Simulation summary

[r²SCAN + spin-orbit coupling] AgSc(SO4)2 in C2/m, conduction electrons: Seebeck coefficient (1e+18 cm⁻³ doping, 900 K) = -792 μV/K, Seebeck coefficient (1e+19 cm⁻³ doping, 900 K) = -594 μV/K, Seebeck coefficient (1e+20 cm⁻³ doping, 900 K) = -395 μV/K, Seebeck coefficient (1e+21 cm⁻³ doping, 900 K) = -199 μV/K
[r²SCAN + spin-orbit coupling] CdInSbTe in R3m, conduction electrons (remark: The undoped crystal's own electrons and holes change the coefficient by 10 μV/K or more up to 10¹⁸ per cm³ at 900 K, and the second set's often at heavier doping and lower temperature too. Those values hang on the gap, and on giving electrons and holes the same relaxation time. r2SCAN usually makes a gap too narrow. HSE06 gives these bands a gap of 0.55 eV): Seebeck coefficient (1e+18 cm⁻³ doping, 900 K) = -183 μV/K, Seebeck coefficient (1e+19 cm⁻³ doping, 900 K) = -125 μV/K
[r²SCAN + spin-orbit coupling] TiPtSi in Pnma, conduction electrons (remark: The undoped crystal's own electrons and holes change the coefficient by 10 μV/K or more up to 10²⁰ per cm³ at 300 K, up to 10²¹ at 600 K and up to 10²¹ at 900 K, and the second set's often at heavier doping and lower temperature too. Those values, of which some even have their sign reversed, hang on the overlap, and on giving electrons and holes the same relaxation time. HSE06 gives these bands no gap): Seebeck coefficient (1e+18 cm⁻³ doping, 900 K) = 3 μV/K, Seebeck coefficient (1e+19 cm⁻³ doping, 900 K) = 3 μV/K, Seebeck coefficient (1e+20 cm⁻³ doping, 900 K) = -1 μV/K, Seebeck coefficient (1e+21 cm⁻³ doping, 900 K) = -38 μV/K
[HSE06 + spin-orbit coupling] Al4CON2 in I-42m, electrons: Seebeck coefficient (1e+18 cm⁻³ doping, 900 K) = -520 μV/K, Seebeck coefficient (1e+19 cm⁻³ doping, 900 K) = -324 μV/K, Seebeck coefficient (1e+20 cm⁻³ doping, 900 K) = -148 μV/K
[HSE06 + spin-orbit coupling] Rb4CaBr6 in R-3c, holes (remark: The holes are so heavy that they may hop rather than move in bands, which the calculation assumes): Seebeck coefficient (1e+18 cm⁻³ doping, 900 K) = 779 μV/K, Seebeck coefficient (1e+19 cm⁻³ doping, 900 K) = 580 μV/K, Seebeck coefficient (1e+20 cm⁻³ doping, 900 K) = 383 μV/K, Seebeck coefficient (1e+21 cm⁻³ doping, 900 K) = 190 μV/K
[r²SCAN + spin-orbit coupling] CaSc2O4 in Cmcm, electrons: Seebeck coefficient (1e+18 cm⁻³ doping, 900 K) = -638 μV/K, Seebeck coefficient (1e+19 cm⁻³ doping, 900 K) = -440 μV/K, Seebeck coefficient (1e+20 cm⁻³ doping, 900 K) = -247 μV/K, Seebeck coefficient (1e+21 cm⁻³ doping, 900 K) = -91 μV/K
[r²SCAN + spin-orbit coupling] vimsite (CaB2O2(OH)4), holes: Seebeck coefficient (1e+18 cm⁻³ doping, 900 K) = 833 μV/K, Seebeck coefficient (1e+19 cm⁻³ doping, 900 K) = 634 μV/K, Seebeck coefficient (1e+20 cm⁻³ doping, 900 K) = 436 μV/K, Seebeck coefficient (1e+21 cm⁻³ doping, 900 K) = 238 μV/K
[HSE06 + spin-orbit coupling] KInP2S7 in C2, holes: Seebeck coefficient (1e+18 cm⁻³ doping, 900 K) = 744 μV/K, Seebeck coefficient (1e+19 cm⁻³ doping, 900 K) = 545 μV/K, Seebeck coefficient (1e+20 cm⁻³ doping, 900 K) = 347 μV/K, Seebeck coefficient (1e+21 cm⁻³ doping, 900 K) = 152 μV/K
[HSE06 + spin-orbit coupling] alpha-TiNI in Pmmn, electrons: Seebeck coefficient (1e+18 cm⁻³ doping, 900 K) = -41 μV/K, Seebeck coefficient (1e+19 cm⁻³ doping, 900 K) = -275 μV/K, Seebeck coefficient (1e+20 cm⁻³ doping, 900 K) = -158 μV/K
[r²SCAN + spin-orbit coupling] AsO2 in Pnma, holes: Seebeck coefficient (1e+18 cm⁻³ doping, 900 K) = 832 μV/K, Seebeck coefficient (1e+19 cm⁻³ doping, 900 K) = 633 μV/K, Seebeck coefficient (1e+20 cm⁻³ doping, 900 K) = 435 μV/K, Seebeck coefficient (1e+21 cm⁻³ doping, 900 K) = 237 μV/K
[HSE06 + spin-orbit coupling] Ba2NBr in R-3m, electrons: Seebeck coefficient (1e+18 cm⁻³ doping, 900 K) = -672 μV/K, Seebeck coefficient (1e+19 cm⁻³ doping, 900 K) = -474 μV/K, Seebeck coefficient (1e+20 cm⁻³ doping, 900 K) = -279 μV/K, Seebeck coefficient (1e+21 cm⁻³ doping, 900 K) = -110 μV/K
[r²SCAN + spin-orbit coupling] RbZn4P3 in P4/mmm, holes (remark: The undoped crystal's own electrons and holes change the coefficient by 10 μV/K or more up to 10¹⁹ per cm³ at 600 K and up to 10²⁰ at 900 K, and the second set's often at heavier doping and lower temperature too. Those values, of which some even have their sign reversed, hang on the gap, and on giving electrons and holes the same relaxation time. r2SCAN usually makes a gap too narrow. HSE06 gives these bands a gap of 0.96 eV): Seebeck coefficient (1e+18 cm⁻³ doping, 900 K) = -110 μV/K, Seebeck coefficient (1e+19 cm⁻³ doping, 900 K) = 86 μV/K, Seebeck coefficient (1e+20 cm⁻³ doping, 900 K) = 312 μV/K, Seebeck coefficient (1e+21 cm⁻³ doping, 900 K) = 137 μV/K
[HSE06 + spin-orbit coupling] Sb4Te3Se3 in Cm, holes: Seebeck coefficient (1e+18 cm⁻³ doping, 900 K) = 42 μV/K, Seebeck coefficient (1e+19 cm⁻³ doping, 900 K) = 165 μV/K, Seebeck coefficient (1e+20 cm⁻³ doping, 900 K) = 210 μV/K, Seebeck coefficient (1e+21 cm⁻³ doping, 900 K) = 78 μV/K
[r²SCAN + spin-orbit coupling] ZnGa2O4 in Imma, conduction electrons: Seebeck coefficient (1e+18 cm⁻³ doping, 900 K) = -462 μV/K, Seebeck coefficient (1e+19 cm⁻³ doping, 900 K) = -268 μV/K, Seebeck coefficient (1e+20 cm⁻³ doping, 900 K) = -104 μV/K
[HSE06 + spin-orbit coupling] BaLaCuSeS2 in Cmcm, conduction electrons: Seebeck coefficient (1e+18 cm⁻³ doping, 900 K) = -578 μV/K, Seebeck coefficient (1e+19 cm⁻³ doping, 900 K) = -381 μV/K, Seebeck coefficient (1e+20 cm⁻³ doping, 900 K) = -192 μV/K
[r²SCAN + spin-orbit coupling] NaNdS2 in R-3m, conduction electrons: Seebeck coefficient (1e+18 cm⁻³ doping, 900 K) = -678 μV/K, Seebeck coefficient (1e+19 cm⁻³ doping, 900 K) = -480 μV/K, Seebeck coefficient (1e+20 cm⁻³ doping, 900 K) = -285 μV/K, Seebeck coefficient (1e+21 cm⁻³ doping, 900 K) = -118 μV/K
[r²SCAN + spin-orbit coupling] KLi2BO3 in Pnma, holes (remark: The holes are so heavy that they may hop rather than move in bands, which the calculation assumes): Seebeck coefficient (1e+18 cm⁻³ doping, 900 K) = 835 μV/K, Seebeck coefficient (1e+19 cm⁻³ doping, 900 K) = 636 μV/K, Seebeck coefficient (1e+20 cm⁻³ doping, 900 K) = 438 μV/K, Seebeck coefficient (1e+21 cm⁻³ doping, 900 K) = 236 μV/K
[HSE06 + spin-orbit coupling] Nb2NiRuSn2 in I-42d, electrons: Seebeck coefficient (1e+18 cm⁻³ doping, 900 K) = -150 μV/K, Seebeck coefficient (1e+19 cm⁻³ doping, 900 K) = -354 μV/K, Seebeck coefficient (1e+20 cm⁻³ doping, 900 K) = -256 μV/K, Seebeck coefficient (1e+21 cm⁻³ doping, 900 K) = -100 μV/K
[HSE06 + spin-orbit coupling] GeF3 in Fm-3m, conduction electrons: Seebeck coefficient (1e+18 cm⁻³ doping, 900 K) = -671 μV/K, Seebeck coefficient (1e+19 cm⁻³ doping, 900 K) = -473 μV/K, Seebeck coefficient (1e+20 cm⁻³ doping, 900 K) = -278 μV/K, Seebeck coefficient (1e+21 cm⁻³ doping, 900 K) = -109 μV/K
[HSE06 + spin-orbit coupling] Sb2OSeS in C2/m, holes: Seebeck coefficient (1e+18 cm⁻³ doping, 900 K) = 732 μV/K, Seebeck coefficient (1e+19 cm⁻³ doping, 900 K) = 534 μV/K, Seebeck coefficient (1e+20 cm⁻³ doping, 900 K) = 337 μV/K, Seebeck coefficient (1e+21 cm⁻³ doping, 900 K) = 147 μV/K
[r²SCAN + spin-orbit coupling] TeSe3O in P1, conduction electrons (remark: The undoped crystal's own electrons and holes change the coefficient by 10 μV/K or more up to 10¹⁸ per cm³ at 900 K, and the second set's often at heavier doping and lower temperature too. Those values hang on the gap, and on giving electrons and holes the same relaxation time. r2SCAN usually makes a gap too narrow. HSE06 gives these bands a gap of 1.70 eV): Seebeck coefficient (1e+18 cm⁻³ doping, 900 K) = -694 μV/K, Seebeck coefficient (1e+19 cm⁻³ doping, 900 K) = -537 μV/K, Seebeck coefficient (1e+20 cm⁻³ doping, 900 K) = -340 μV/K, Seebeck coefficient (1e+21 cm⁻³ doping, 900 K) = -148 μV/K
[HSE06 + spin-orbit coupling] delta-Mg(BH4)2, holes: Seebeck coefficient (1e+18 cm⁻³ doping, 900 K) = 854 μV/K, Seebeck coefficient (1e+19 cm⁻³ doping, 900 K) = 655 μV/K, Seebeck coefficient (1e+20 cm⁻³ doping, 900 K) = 457 μV/K, Seebeck coefficient (1e+21 cm⁻³ doping, 900 K) = 258 μV/K
[HSE06 + spin-orbit coupling] double perovskite Ba2MgMoO6, conduction electrons: Seebeck coefficient (1e+18 cm⁻³ doping, 900 K) = -760 μV/K, Seebeck coefficient (1e+19 cm⁻³ doping, 900 K) = -562 μV/K, Seebeck coefficient (1e+20 cm⁻³ doping, 900 K) = -364 μV/K, Seebeck coefficient (1e+21 cm⁻³ doping, 900 K) = -174 μV/K
[HSE06 + spin-orbit coupling] Cu2ZrSeS2 in C2/m, holes: Seebeck coefficient (1e+18 cm⁻³ doping, 900 K) = 643 μV/K, Seebeck coefficient (1e+19 cm⁻³ doping, 900 K) = 450 μV/K, Seebeck coefficient (1e+20 cm⁻³ doping, 900 K) = 265 μV/K, Seebeck coefficient (1e+21 cm⁻³ doping, 900 K) = 124 μV/K
[r²SCAN + spin-orbit coupling] Sc2O2Te in I4/mmm, conduction electrons (remark: The undoped crystal's own electrons and holes change the coefficient by 10 μV/K or more up to 10¹⁸ per cm³ at 300 K, up to 10²⁰ at 600 K and up to 10²⁰ at 900 K, and the second set's often at heavier doping and lower temperature too. Those values, of which some even have their sign reversed, hang on the gap, and on giving electrons and holes the same relaxation time. r2SCAN usually makes a gap too narrow. HSE06 gives these bands a gap of 0.55 eV): Seebeck coefficient (1e+18 cm⁻³ doping, 900 K) = 208 μV/K, Seebeck coefficient (1e+19 cm⁻³ doping, 900 K) = 189 μV/K, Seebeck coefficient (1e+20 cm⁻³ doping, 900 K) = -43 μV/K, Seebeck coefficient (1e+21 cm⁻³ doping, 900 K) = -122 μV/K
[r²SCAN + spin-orbit coupling] Li5TaO5 in C2/c, conduction electrons: Seebeck coefficient (1e+18 cm⁻³ doping, 900 K) = -606 μV/K, Seebeck coefficient (1e+19 cm⁻³ doping, 900 K) = -408 μV/K, Seebeck coefficient (1e+20 cm⁻³ doping, 900 K) = -218 μV/K, Seebeck coefficient (1e+21 cm⁻³ doping, 900 K) = -74 μV/K
[HSE06 + spin-orbit coupling] ZnGeN2 in P21/c, conduction electrons: Seebeck coefficient (1e+18 cm⁻³ doping, 900 K) = -448 μV/K, Seebeck coefficient (1e+19 cm⁻³ doping, 900 K) = -255 μV/K, Seebeck coefficient (1e+20 cm⁻³ doping, 900 K) = -96 μV/K
[r²SCAN + spin-orbit coupling] MgZn2P2 in P-3m1, holes (remark: The undoped crystal's own electrons and holes change the coefficient by 10 μV/K or more up to 10¹⁸ per cm³ at 900 K, and the second set's often at heavier doping and lower temperature too. Those values hang on the gap, and on giving electrons and holes the same relaxation time. r2SCAN usually makes a gap too narrow. HSE06 gives these bands a gap of 1.22 eV): Seebeck coefficient (1e+18 cm⁻³ doping, 900 K) = 251 μV/K, Seebeck coefficient (1e+19 cm⁻³ doping, 900 K) = 490 μV/K, Seebeck coefficient (1e+20 cm⁻³ doping, 900 K) = 302 μV/K, Seebeck coefficient (1e+21 cm⁻³ doping, 900 K) = 124 μV/K
[HSE06 + spin-orbit coupling] Zn2Sn2SbP3 in C2, holes: Seebeck coefficient (1e+18 cm⁻³ doping, 900 K) = 598 μV/K, Seebeck coefficient (1e+19 cm⁻³ doping, 900 K) = 408 μV/K, Seebeck coefficient (1e+20 cm⁻³ doping, 900 K) = 232 μV/K, Seebeck coefficient (1e+21 cm⁻³ doping, 900 K) = 104 μV/K
[r²SCAN + spin-orbit coupling] Sr2Ta2O7 in Fd-3m, conduction electrons: Seebeck coefficient (1e+18 cm⁻³ doping, 900 K) = -741 μV/K, Seebeck coefficient (1e+19 cm⁻³ doping, 900 K) = -543 μV/K, Seebeck coefficient (1e+20 cm⁻³ doping, 900 K) = -347 μV/K, Seebeck coefficient (1e+21 cm⁻³ doping, 900 K) = -162 μV/K
[HSE06 + spin-orbit coupling] ZnTa2O6 in P42/mnm, holes: Seebeck coefficient (1e+18 cm⁻³ doping, 900 K) = 755 μV/K, Seebeck coefficient (1e+19 cm⁻³ doping, 900 K) = 557 μV/K, Seebeck coefficient (1e+20 cm⁻³ doping, 900 K) = 362 μV/K, Seebeck coefficient (1e+21 cm⁻³ doping, 900 K) = 187 μV/K
[HSE06 + spin-orbit coupling] KLiBeF4 in P63, electrons: Seebeck coefficient (1e+18 cm⁻³ doping, 900 K) = -581 μV/K, Seebeck coefficient (1e+19 cm⁻³ doping, 900 K) = -384 μV/K, Seebeck coefficient (1e+20 cm⁻³ doping, 900 K) = -195 μV/K